Calculated properties

Compound; System; Method; P-C distance at the transition state (a bond that the reaction forms) [Å]; H-C distance at the transition state (a bond that the reaction forms) [Å]; P-H distance at the transition state (a bond that the reaction breaks) [Å]; Lower bound on the transition state's imaginary frequency [cm-1]
otherwise hydrogen-terminated diamond(110); reaction PH3(g) → PH2* + H* (dissociative adsorption) at two bonded surface atoms (bare C and bare C), lateral cell area of 1.07 nm²; r²SCAN+rVV10; 3.70; 1.53; 1.61; 1004